Relaxed structures from a DFT study of interstitial O near the interface of amorphous ZrO2 on amorphous Al2O3

They can include metastable forms and reference structures, such as a clean host or a free molecule. Learned potentials proposed many of the starting structures, and made any amorphous part.

A periodic cell (Al52O159Zr40, charge +1, net moment 1 μB), relaxed in r2SCAN:
251
Lattice="11 0 0 0 11 0 0 0 23.5601" pbc="T T T"
O 0.697 4.518 0.101
Zr 10.996 6.542 0.194
Zr 1.121 9.481 0.264
Zr 4.607 2.242 0.421
O 2.32 0.147 0.499
O 9.591 3.083 0.512
O 3.835 5.377 0.5
O 6.896 7.179 0.528
Zr 8.094 1.779 0.779
O 9.796 8.112 1.016
Zr 7.88 8.87 1.027
Zr 4.389 10.009 1.052
O 1.325 7.679 1.407
O 8.502 10.896 1.357
O 4.276 7.76 1.456
O 0.831 1.918 1.62
O 7.435 4.951 1.579
O 6.192 9.793 1.795
Zr 5.401 5.753 1.892
O 4.287 1.026 1.986
O 4.986 3.626 2.032
Zr 10.972 3.772 2.142
O 10.177 5.713 2.081
O 0.55 9.997 2.213
O 6.926 1.593 2.532
O 3.17 9.82 2.727
Zr 1.995 0.597 2.752
Zr 10.621 8.25 2.898
O 1.665 4.287 2.955
O 8.43 8.977 3.103
Zr 2.982 7.88 3.31
Zr 8.347 5.34 3.368
O 3.938 6.092 3.373
O 6.667 6.68 3.37
Zr 7.39 10.777 3.409
Zr 5.191 2.296 3.576
O 9.537 3.579 3.631
O 1.169 7.171 3.87
O 3.27 1.569 4.106
O 9.037 0.683 4.217
O 6.985 3.901 4.188
O 9.428 6.995 4.302
O 0.968 0.734 4.491
Zr 2.744 4.796 4.509
O 6.045 9.579 4.469
O 4.455 3.775 4.736
O 10.935 9.076 4.822
Zr 7.473 7.933 4.88
Zr 8.368 2.484 5.039
O 6.513 1.419 5.127
O 3.43 8.287 5.29
O 1.706 3.345 5.604
Zr 10.377 10.836 5.557
O 7.594 5.966 5.682
Zr 0.084 7.161 5.727
O 8.521 9.562 5.75
Zr 5.915 4.687 5.949
O 1.681 5.893 5.899
Zr 2.37 1.416 5.974
Zr 4.837 9.511 6.169
O 4.209 0.477 6.34
O 10.034 1.927 6.296
O 4.271 5.877 6.281
O 10.233 5.413 6.455
O 6.457 8.285 6.646
O 7.701 3.473 6.712
O 1.413 10.825 6.789
O 4.903 3.256 7.216
Zr 0.735 4.149 7.186
Zr 2.998 6.982 7.293
O 1.031 8.043 7.32
Zr 5.852 1.432 7.495
Zr 8.464 5.305 7.602
O 10.045 10.383 7.605
O 7.856 0.742 7.728
Zr 7.908 9.497 7.688
O 1.607 2.341 7.931
O 6.385 5.366 7.931
O 8.881 7.46 7.913
O 3.702 8.819 7.948
O 5.878 10.329 7.946
O 1.983 5.371 8.208
Zr 9.605 1.571 8.302
O 9.984 3.701 8.378
Zr 0.916 9.846 8.398
O 4.145 1.068 8.994
Zr 5.078 4.286 9.012
O 6.267 2.538 9.236
O 4.003 6.276 9.427
O 0.001 5.866 9.501
Zr 4.386 10.049 9.544
O 0.073 0.693 9.558
O 8.399 5.52 9.676
O 8.646 9.437 9.669
Zr 2.302 1.801 9.81
O 3.235 3.715 9.755
O 2.285 10.514 9.822
Zr 9.375 7.341 9.966
O 1.626 7.797 10.09
O 0.309 8.464 10.149
O 5.931 8.523 10.135
O 9.041 2.192 10.171
Zr 2.027 5.439 10.236
Zr 9.674 4.154 10.61
O 0.928 3.779 10.686
O 5.835 10.965 10.795
Zr 5.629 1.934 11.068
O 5.564 4.159 11.069
Zr 4.73 7.216 11.088
O 3.69 8.957 11.32
Zr 7.39 9.702 11.25
O 10.342 6.084 11.431
Zr 10.23 0.965 11.487
O 3.723 1.715 11.497
O 8.418 7.886 11.666
O 1.329 1.497 11.806
Zr 1.627 9.035 11.85
O 8.258 0.423 11.985
O 3.057 6.218 11.993
O 8.281 4.45 12.235
O 10.258 2.843 12.299
Al 6.571 4.778 12.319
O 6.243 6.533 12.273
O 10.987 10.153 12.315
Al 0.964 3.283 12.41
O 6.467 2.175 12.921
Al 2.772 1.312 12.954
Al 10.752 6.332 13.111
Al 7.561 7.392 13.185
O 1.072 7.552 13.161
O 6.949 9.14 13.204
O 0.76 4.876 13.312
O 2.148 10.502 13.43
Al 8.12 1.398 13.542
O 2.279 2.974 13.598
O 4.261 0.672 13.833
O 9.068 6.389 13.835
Al 2.727 6.614 13.773
O 9.845 0.81 13.861
O 6.603 4.615 14.092
O 3.545 8.234 14.099
Al 0.313 10.743 14.102
Al 8.388 4.57 14.184
Al 5.627 1.588 14.388
O 8.646 2.848 14.509
O 4.358 5.872 14.534
Al 3.621 10.058 14.474
O 7.021 0.517 14.728
Al 1.546 4.14 14.901
O 6.738 7.322 14.924
Al 6.843 9.746 14.864
O 0.88 1.241 15.084
Al 10.235 2.168 15.114
Al 4.891 7.543 15.143
Al 5.346 4.63 15.303
O 1.98 5.887 15.291
O 5.171 9.514 15.448
O 10.816 9.671 15.407
O 10.84 3.868 15.526
O 5.184 2.819 15.586
O 8.222 9.187 15.818
O 8.421 5.22 15.997
O 3.069 10.841 15.977
Al 8.205 7.298 16.057
O 2.394 3.228 16.21
Al 2.187 1.376 16.252
O 9.983 7.098 16.392
O 9.65 1.235 16.507
Al 9.304 10.434 16.551
Al 10.235 5.21 16.653
Al 0.047 8.477 16.698
O 4.284 7.317 16.8
Al 2.272 6.295 17.026
O 5.801 4.911 17.051
Al 4.309 10.33 17.219
Al 5.48 2.408 17.356
O 1.617 7.958 17.359
O 5.304 0.726 17.548
O 7.222 2.873 17.542
Al 7.591 4.692 17.509
O 0.707 5.549 17.578
O 7.342 7.142 17.643
Al 8.498 1.683 17.734
O 7.988 0.005 17.771
O 10.323 9.706 17.825
Al 5.591 7.6 17.948
O 2.442 1.563 17.96
Al 2.499 3.411 18
O 9.562 4.392 18.134
O 3.154 5.202 18.129
O 5.489 9.319 18.169
O 2.938 10.094 18.418
O 4.363 3.166 18.585
Al 4.864 4.979 18.641
Al 6.817 10.278 18.833
Al 2.092 8.684 18.902
O 1.116 3.569 19.15
Al 0.102 5.075 19.246
O 9.119 2.049 19.312
O 7.571 5.13 19.255
O 5.293 6.592 19.332
Al 7.991 6.984 19.421
Al 10.642 10.386 19.432
Al 2.624 0.529 19.468
O 7.626 8.876 19.621
O 0.798 0.646 19.747
O 9.718 6.869 19.654
Al 8.769 3.835 19.764
O 0.642 9.001 19.868
O 3.006 7.919 20.175
O 6.646 0.429 20.25
O 1.065 6.236 20.261
Al 0.916 2.324 20.386
O 5.282 4.434 20.436
O 2.677 2.021 20.492
Al 3.91 3.227 20.6
Al 10.961 7.572 20.634
O 9.389 10.766 20.579
Al 8.216 1.266 20.685
O 10.199 4.233 20.743
O 3.687 10.658 20.774
O 7.766 3.017 21.006
Al 2.653 6.319 21.031
Al 5.739 6.077 21.117
O 7.255 6.998 21.139
Al 7.207 8.736 21.323
Al 3.938 8.908 21.345
Al 5.234 0.297 21.439
O 2.931 4.548 21.37
O 5.004 2.226 21.602
O 5.624 9.386 21.646
Al 6.332 3.454 21.82
O 4.356 6.955 21.892
O 0.39 2.412 22.095
O 0.055 8.098 22.34
Al 9.445 10.615 22.337
O 8.397 1.014 22.465
Al 10.3 3.861 22.545
O 6.394 5.067 22.524
O 8.303 9.285 22.585
O 2.001 6.413 22.758
O 9.365 5.507 22.933
O 3.13 8.9 23.034
O 0.009 10.957 23.031
Al 2.475 4.56 23.141
O 5.09 0.341 23.23
O 2.732 2.785 23.443
Al 1.245 1.536 23.452
O 6.539 2.721 23.492
Al 7.702 5.7 23.507
Al 3.504 7.099 23.522

A periodic cell (Al52O159Zr40, charge +2), relaxed in r2SCAN:
251
Lattice="11 0 0 0 11 0 0 0 23.5601" pbc="T T T"
O 0.722 4.504 0.093
Zr 0.019 6.527 0.182
Zr 1.148 9.471 0.255
Zr 4.62 2.226 0.421
O 2.345 0.134 0.495
O 9.616 3.073 0.511
O 3.854 5.36 0.495
O 6.93 7.178 0.51
Zr 8.11 1.778 0.787
O 9.826 8.102 1.003
Zr 7.904 8.863 1.027
Zr 4.416 9.996 1.056
O 1.354 7.665 1.414
O 8.527 10.898 1.372
O 4.3 7.737 1.455
O 0.861 1.902 1.616
O 7.458 4.936 1.557
O 6.221 9.785 1.795
Zr 5.417 5.72 1.889
O 4.297 1.01 1.99
O 5.006 3.608 2.036
Zr 0.006 3.752 2.132
O 10.205 5.697 2.062
O 0.578 9.983 2.204
O 6.941 1.581 2.542
Zr 2.03 0.583 2.746
O 3.194 9.795 2.729
Zr 10.656 8.241 2.875
O 1.696 4.263 2.964
O 8.469 8.969 3.087
Zr 8.385 5.329 3.33
Zr 3.001 7.844 3.282
O 3.971 6.067 3.385
O 6.701 6.665 3.351
Zr 7.441 10.777 3.414
Zr 5.202 2.275 3.587
O 9.57 3.573 3.618
O 1.193 7.104 3.871
O 3.284 1.565 4.114
O 9.077 0.705 4.227
O 7.037 3.909 4.19
O 9.457 6.981 4.274
O 6.063 9.57 4.446
O 0.991 0.697 4.488
Zr 2.769 4.761 4.516
O 4.509 3.79 4.732
Zr 7.505 7.93 4.844
O 10.957 9.06 4.804
Zr 8.402 2.497 5.043
O 6.523 1.441 5.137
O 3.445 8.224 5.268
O 1.755 3.315 5.609
Zr 10.401 10.817 5.563
O 7.624 6.001 5.69
Zr 0.105 7.123 5.668
O 8.536 9.577 5.698
Zr 5.988 4.68 5.942
Zr 2.354 1.364 5.985
O 1.726 5.841 5.974
Zr 4.836 9.447 6.13
O 4.205 0.409 6.305
O 10.095 1.974 6.306
O 10.27 5.403 6.431
O 4.309 5.802 6.418
O 6.485 8.278 6.611
O 7.814 3.529 6.712
O 1.34 10.834 6.836
O 5.005 3.234 7.196
Zr 0.762 4.12 7.196
O 0.981 8.089 7.235
Zr 2.981 6.89 7.346
Zr 5.811 1.361 7.472
O 7.825 0.785 7.622
Zr 8.533 5.37 7.594
O 9.96 10.436 7.619
Zr 7.887 9.528 7.65
O 1.644 2.341 7.926
O 8.945 7.552 7.931
O 3.813 8.724 7.918
O 6.486 5.357 7.95
O 5.876 10.291 7.966
Zr 9.56 1.613 8.261
O 10.06 3.784 8.442
O 1.741 5.411 8.434
Zr 0.755 9.823 8.482
O 4.058 0.956 8.94
Zr 5.223 4.242 8.984
O 2.031 7.854 9.16
O 6.232 2.417 9.265
O 0.052 0.766 9.536
O 4.126 6.107 9.474
Zr 4.349 9.988 9.543
O 8.568 5.599 9.642
O 3.368 3.546 9.689
O 8.435 9.535 9.657
Zr 2.235 1.675 9.783
O 2.216 10.46 9.864
Zr 9.375 7.543 10.003
O 8.975 2.205 10.132
O 5.878 8.512 10.186
O 10.993 8.82 10.171
O 1.868 7.298 10.311
Zr 2.336 5.108 10.37
O 0.927 3.688 10.639
Zr 9.619 4.114 10.629
O 5.694 10.94 10.87
Zr 5.545 1.928 11.111
O 5.602 4.134 11.073
O 10.582 6.109 11.12
Zr 4.736 7.175 11.118
O 3.571 8.845 11.289
Zr 7.288 9.744 11.292
Zr 10.155 0.927 11.474
O 3.627 1.685 11.482
O 8.416 7.945 11.69
Zr 1.447 9.079 11.733
O 1.243 1.428 11.824
O 8.171 0.474 11.99
O 3.184 6.023 12.093
O 8.29 4.469 12.193
O 10.193 2.798 12.271
Al 6.577 4.771 12.337
O 6.272 6.533 12.282
Al 0.899 3.209 12.392
O 10.867 10.156 12.395
O 6.405 2.208 12.945
Al 10.767 6.301 12.884
Al 2.704 1.265 12.954
O 1.11 7.513 13.037
O 0.694 4.825 13.228
Al 7.576 7.405 13.209
O 6.918 9.143 13.242
O 2.096 10.466 13.4
Al 8.077 1.435 13.562
O 2.239 2.955 13.559
O 9.118 6.365 13.728
O 4.211 0.667 13.834
Al 2.741 6.632 13.775
O 9.783 0.821 13.889
O 6.638 4.646 14.099
O 3.565 8.224 14.109
Al 0.266 10.752 14.115
Al 8.427 4.617 14.197
Al 5.569 1.593 14.408
O 8.633 2.886 14.504
Al 3.571 10.038 14.457
O 4.377 5.891 14.585
O 6.982 0.547 14.738
Al 1.522 4.131 14.858
O 6.765 7.318 14.944
Al 6.827 9.783 14.89
O 0.856 1.248 15.063
Al 10.207 2.179 15.12
O 1.963 5.876 15.248
Al 4.909 7.561 15.167
Al 5.38 4.652 15.312
O 10.795 9.687 15.428
O 10.822 3.886 15.504
O 5.156 9.524 15.467
O 5.169 2.86 15.576
O 8.205 9.215 15.838
O 8.43 5.253 15.996
O 3.02 10.806 15.966
Al 8.196 7.344 16.107
Al 2.168 1.362 16.237
O 2.365 3.217 16.18
O 9.972 7.122 16.404
O 9.645 1.251 16.52
Al 10.234 5.236 16.633
Al 9.31 10.448 16.561
Al 0.046 8.491 16.709
O 4.295 7.346 16.823
Al 2.27 6.293 16.993
O 5.826 4.925 17.059
Al 4.318 10.32 17.184
Al 5.475 2.426 17.336
O 1.623 7.957 17.346
O 5.264 0.752 17.446
O 7.221 2.877 17.537
Al 7.609 4.686 17.504
O 0.707 5.558 17.562
Al 8.489 1.684 17.745
O 7.344 7.166 17.678
O 7.986 0.009 17.783
O 10.319 9.711 17.838
O 2.439 1.56 17.943
Al 2.503 3.409 17.969
Al 5.594 7.622 17.98
O 9.565 4.394 18.121
O 3.161 5.199 18.08
O 5.515 9.347 18.189
O 2.962 10.09 18.411
O 4.36 3.171 18.573
Al 4.862 4.984 18.627
Al 2.114 8.678 18.892
Al 6.868 10.248 18.871
O 1.127 3.577 19.129
Al 0.114 5.09 19.244
O 9.125 2.053 19.314
O 7.606 5.131 19.253
O 5.294 6.586 19.341
Al 8.022 6.982 19.435
Al 10.659 10.388 19.438
Al 2.637 0.528 19.454
O 0.814 0.65 19.738
O 9.753 6.844 19.651
O 7.676 8.863 19.654
Al 8.792 3.828 19.772
O 0.663 9 19.859
O 6.665 0.432 20.249
O 1.097 6.237 20.248
O 3.028 7.921 20.17
Al 0.927 2.33 20.375
O 5.315 4.421 20.417
O 2.691 2.026 20.47
Al 3.935 3.221 20.581
Al 10.993 7.569 20.629
O 9.408 10.775 20.584
Al 8.235 1.268 20.696
O 10.231 4.223 20.735
O 3.698 10.661 20.771
O 7.796 3.022 21.025
Al 2.68 6.319 21.027
Al 5.752 6.062 21.118
O 7.274 6.978 21.144
Al 7.226 8.715 21.349
Al 3.954 8.908 21.343
Al 5.251 0.295 21.436
O 2.962 4.546 21.354
O 5.019 2.218 21.594
O 5.643 9.381 21.631
Al 6.347 3.442 21.825
O 4.374 6.947 21.889
O 0.409 2.401 22.087
O 0.085 8.09 22.333
Al 9.467 10.616 22.34
O 8.412 1.008 22.475
Al 10.32 3.847 22.542
O 6.399 5.055 22.526
O 8.33 9.283 22.59
O 2.023 6.402 22.753
O 9.388 5.497 22.92
O 3.156 8.888 23.035
O 0.035 10.95 23.029
Al 2.498 4.546 23.127
O 5.105 0.328 23.227
Al 1.265 1.521 23.444
O 2.751 2.771 23.428
O 6.549 2.706 23.493
Al 7.721 5.695 23.488
Al 3.528 7.084 23.518

A periodic cell (Al52O159Zr40), relaxed in r2SCAN:
251
Lattice="11 0 0 0 11 0 0 0 23.5601" pbc="T T T"
O 0.733 4.518 0.099
Zr 0.037 6.55 0.172
Zr 1.137 9.487 0.292
Zr 4.63 2.243 0.43
O 2.335 0.157 0.478
O 9.621 3.098 0.502
O 3.858 5.363 0.478
O 6.997 7.186 0.498
Zr 8.119 1.802 0.77
O 9.92 8.187 0.977
Zr 7.952 8.871 1.019
Zr 4.446 9.999 1.02
O 8.557 10.926 1.346
O 1.405 7.644 1.419
O 4.348 7.732 1.415
O 0.865 1.934 1.619
O 7.468 4.933 1.568
O 6.26 9.793 1.734
Zr 5.423 5.73 1.891
O 4.318 1.022 1.981
O 5.013 3.625 2.029
O 10.221 5.763 2.067
Zr 0.017 3.791 2.151
O 0.603 9.97 2.227
O 6.941 1.611 2.495
O 3.198 9.81 2.631
Zr 2.043 0.597 2.74
Zr 10.667 8.183 2.905
O 1.67 4.288 3.033
O 8.518 8.972 3.063
Zr 3.003 7.853 3.21
O 6.71 6.69 3.33
Zr 8.359 5.339 3.374
O 3.978 6.067 3.355
Zr 7.474 10.816 3.373
Zr 5.209 2.308 3.602
O 9.561 3.591 3.612
O 1.233 7.052 3.915
O 3.287 1.587 4.094
O 9.104 0.707 4.206
O 7.009 3.919 4.199
O 9.474 6.983 4.297
O 6.152 9.601 4.386
O 1.004 0.725 4.478
Zr 2.761 4.854 4.58
O 4.481 3.824 4.74
Zr 7.532 7.966 4.833
O 0.004 9.055 4.79
Zr 8.4 2.495 5.049
O 6.56 1.421 5.063
O 3.518 8.37 5.056
Zr 10.428 10.816 5.562
O 1.79 3.369 5.66
O 7.62 6.002 5.662
Zr 0.151 7.151 5.729
O 8.591 9.57 5.701
Zr 2.358 1.394 5.984
Zr 5.937 4.736 5.972
O 1.756 5.876 6.093
Zr 4.858 9.506 6.051
O 4.229 0.474 6.263
O 10.083 1.944 6.29
O 10.295 5.407 6.437
O 4.285 5.892 6.427
O 6.505 8.309 6.574
O 7.832 3.536 6.704
O 1.35 10.852 6.819
O 5.018 3.252 7.205
Zr 0.794 4.178 7.268
O 1.042 8.063 7.295
Zr 5.796 1.357 7.528
Zr 2.962 6.95 7.538
O 7.838 0.786 7.62
Zr 8.535 5.366 7.574
Zr 7.898 9.541 7.638
O 9.994 10.415 7.622
O 3.777 8.848 7.701
O 1.591 2.349 7.938
O 6.483 5.356 7.948
O 8.97 7.537 7.912
O 5.885 10.297 7.947
Zr 9.584 1.61 8.259
O 10.068 3.785 8.444
Zr 0.806 9.779 8.471
O 1.662 5.52 8.556
O 4.021 0.945 8.893
Zr 5.222 4.244 9.026
O 6.22 2.398 9.282
O 2.656 8.061 9.432
O 4.161 6.036 9.529
Zr 4.269 9.948 9.496
O 0.022 0.749 9.55
O 8.563 5.586 9.617
O 8.443 9.505 9.649
O 3.342 3.553 9.662
Zr 2.22 1.695 9.787
O 2.188 10.524 9.867
Zr 9.406 7.511 9.991
O 8.956 2.202 10.118
O 0.099 8.69 10.104
O 5.762 8.487 10.166
Zr 2.345 5.129 10.446
Zr 9.594 4.115 10.638
O 2.246 7.314 10.593
O 0.924 3.686 10.66
O 5.711 10.941 10.74
Zr 5.554 1.893 11.138
O 5.594 4.057 11.095
O 10.535 6.073 11.152
Zr 4.487 7.307 11.176
Zr 7.232 9.7 11.237
Zr 10.132 0.896 11.461
O 3.623 1.68 11.483
O 3.649 9.147 11.548
O 8.352 7.892 11.636
Zr 1.513 9.055 11.712
O 1.222 1.419 11.831
O 8.145 0.431 11.973
O 8.222 4.489 12.182
O 3.215 5.839 12.238
O 10.155 2.78 12.266
Al 6.5 4.837 12.319
O 6.128 6.576 12.27
O 10.868 10.121 12.35
Al 0.864 3.191 12.398
Al 2.689 1.247 12.946
Al 10.748 6.295 12.898
O 6.401 2.148 12.973
O 1.108 7.485 13.061
Al 7.508 7.391 13.163
O 6.911 9.141 13.215
O 0.634 4.793 13.26
O 2.057 10.464 13.436
Al 8.058 1.393 13.552
O 2.204 2.928 13.57
O 9.071 6.369 13.728
O 4.199 0.646 13.828
Al 2.72 6.574 13.82
O 9.767 0.789 13.878
O 6.592 4.64 14.081
O 3.534 8.181 14.144
Al 0.254 10.72 14.087
Al 8.381 4.596 14.156
Al 5.563 1.548 14.426
Al 3.551 10.013 14.438
O 8.614 2.865 14.483
O 4.346 5.864 14.683
O 6.98 0.505 14.758
Al 1.49 4.097 14.863
O 6.734 7.325 14.931
Al 6.815 9.735 14.876
O 0.826 1.222 15.076
Al 10.187 2.155 15.106
Al 4.881 7.532 15.195
Al 5.366 4.619 15.327
O 1.915 5.838 15.272
O 10.772 9.665 15.413
O 10.804 3.844 15.529
O 5.14 9.51 15.462
O 5.171 2.824 15.593
O 8.192 9.188 15.837
O 8.403 5.234 15.981
O 3.022 10.8 15.958
Al 8.184 7.309 16.072
Al 2.151 1.342 16.232
O 2.356 3.197 16.181
O 9.958 7.096 16.392
O 9.623 1.234 16.507
Al 9.292 10.431 16.546
Al 10.216 5.206 16.628
Al 0.026 8.471 16.693
O 4.279 7.364 16.858
Al 2.231 6.263 17.003
O 5.819 4.903 17.071
Al 4.312 10.302 17.174
O 1.602 7.938 17.336
Al 5.47 2.406 17.353
O 5.261 0.732 17.476
Al 7.606 4.681 17.515
O 7.212 2.864 17.556
O 0.68 5.535 17.57
Al 8.489 1.677 17.744
O 7.338 7.152 17.663
O 7.983 0.002 17.783
O 10.309 9.701 17.824
O 2.428 1.544 17.939
Al 2.486 3.388 17.97
Al 5.595 7.619 17.985
O 9.537 4.376 18.109
O 3.146 5.183 18.087
O 5.508 9.34 18.192
O 2.951 10.076 18.398
O 4.35 3.161 18.581
Al 4.853 4.979 18.629
Al 2.11 8.663 18.873
Al 6.854 10.252 18.86
O 1.112 3.556 19.134
Al 0.102 5.069 19.24
O 9.135 2.046 19.31
O 7.585 5.134 19.262
O 5.285 6.581 19.342
Al 2.638 0.513 19.445
Al 8.016 6.974 19.425
Al 10.654 10.375 19.424
O 9.746 6.844 19.64
O 7.665 8.864 19.64
O 0.813 0.629 19.741
Al 8.775 3.83 19.761
O 0.658 8.986 19.836
O 6.663 0.426 20.246
O 1.093 6.223 20.235
O 3.02 7.917 20.163
Al 0.933 2.309 20.372
O 5.297 4.424 20.424
O 2.69 2.007 20.47
Al 3.922 3.214 20.575
Al 10.992 7.56 20.614
O 9.408 10.768 20.572
Al 8.233 1.265 20.683
O 10.207 4.232 20.733
O 3.706 10.65 20.754
O 7.771 3.012 20.992
Al 2.677 6.313 21.013
Al 5.761 6.064 21.108
O 7.273 6.989 21.132
O 2.946 4.539 21.344
Al 7.227 8.722 21.341
Al 3.951 8.906 21.336
Al 5.245 0.303 21.425
O 5.018 2.218 21.575
O 5.641 9.38 21.641
Al 6.337 3.45 21.806
O 4.377 6.946 21.875
O 0.415 2.415 22.083
O 0.094 8.084 22.309
Al 9.473 10.626 22.331
O 8.425 1.024 22.455
Al 10.332 3.864 22.541
O 6.422 5.062 22.514
O 8.34 9.292 22.573
O 2.027 6.405 22.735
O 9.406 5.511 22.921
O 3.154 8.891 23.026
O 0.035 10.957 23.025
Al 2.503 4.551 23.12
O 5.107 0.353 23.209
Al 1.268 1.541 23.447
O 2.758 2.782 23.426
O 6.552 2.719 23.469
Al 7.741 5.682 23.501
Al 3.531 7.088 23.503
